When tetragonal AgSn₄Se₅(110) surface [No. 87] (6.5 Å film) is calculated with HSE, the electronic density of states near the Fermi level (within about 0.2 eV) is 0.331 states/eV per atom.
When orthorhombic Ni₃Cu₂Ga(010) surface [No. 65] (10.9 Å film) is calculated with BEEF-vdW, the electronic density of states near the Fermi level (within about 0.2 eV) is 0.575 states/eV per atom.
We ran SOGGA on the (001) surface of Fe4Pd4Ni [I4/mmm] (7.2 Å film) and found that its electronic density of states near the Fermi level (within about 0.2 eV) is 1.034 states/eV per atom and its maximum spin magnetic moment on a single atom is 3.028 μB.
We ran optB88-vdW on η-AuSn₄(001) surface [No. 68] (13.0 Å film) (remark: doubtful) and found that its electronic density of states near the Fermi level (within about 0.2 eV) is 0.455 states/eV per atom.